Computed values

harmonic transition-state theory on optB88-vdW//rev-vdW-DF2 predicts that CH3C(O)NC(a) → CH2C(O)NC(a) + H(a) on the Ru(10-15) facet (remark: the same calculation in rev-vdW-DF2 missed its lab check on barriers) has a log10(k1/s⁻¹), forward step, T = 200 °C of 8.0, a log10(k1/s⁻¹), forward step, T = 300 °C of 8.8, a log10(k1/s⁻¹), forward step, T = 400 °C of 9.3 and a base-10 logarithm of the per-site reverse rate constant in s⁻¹ at 300 °C and unit coverages of 6.8.